formula & case & method & average QTAIM atomic charge of Ca [e] & average QTAIM atomic charge of Zr [e] & average QTAIM atomic charge of O [e] \\
\hline
monoclinic (P21/c) ZrO2 with Ca on 6.25% of the cation sites and compensating vacancies on 3.12% of the O sites & clamped to the polar phase's (001) plane at 0% biaxial strain, in its own lowest orientation, one quasi-random Zr30Ca2O62 cell & r2SCAN+rVV10 & 1.56 & 2.67 & -1.34 \\